r²SCAN+rVV10 gives a Ge dangling bond (backed by two Ge and one O) near the interface of Al2O3 on Ge(001) (0.3 Å into the Ge from interface 2, the lower (001) face of Ge against Al2O3, total charge 0, reaction: Ge-H + HF → Ge-F + H2) (remark: one path at one site in one model; the products have a lower arrangement; not checked against measurements) a ΔE of the final state (reference: passivated site alone at q = 0 and free HF) of 0.59 eV.